DFT results

RhCs4O4 in C2/m was studied in r2SCAN meta-GGA, where its ⟨dNN⟩ (Rh site, 4-fold coordination) equals 1.919 Å.